compound & space group & expt. & theory & magnetic moment [Bohr magnetons per atom] \\
\hline
Ba8Sr6Pt & R-3 & - & r2SCAN meta-GGA & 0.09 \\
rutile FeF2 & P42/mnm & FeF2 (amorphous): saturation moment per atom 1.3 μB (film, approximate; saturated at high field, below 21 K, magnetization) & r2SCAN+U & 0.00 \\
Na2Li2PaSe4 & C2/m & - & r2SCAN meta-GGA & 0.11 \\
Ti4Mn3Cu & P4/mmm & - & r2SCAN meta-GGA & 0.24 \\
Cs3Mn2SnBr9 & P-3m1 & - & r2SCAN+U+rVV10 & 0.00 \\
YVPt6 & P4/mmm & - & r2SCAN meta-GGA & 0.00 \\
hauerite (MnS2) & Pa-3 & - & r2SCAN meta-GGA & 0.00 \\
Zr3Co6Ga2 & Im-3m & - & r2SCAN meta-GGA & 0.67 \\
Co2Ni4Pt3 & C2/m & - & r2SCAN meta-GGA & 0.92 \\
Mn11Pd21 & P4/mmm & - & r2SCAN meta-GGA & 0.66 \\
TiCoRhGa & F-43m & - & r2SCAN meta-GGA & 0.00 \\
Co2PdTe3 & P21/m & - & r2SCAN+rVV10 & 0.01 \\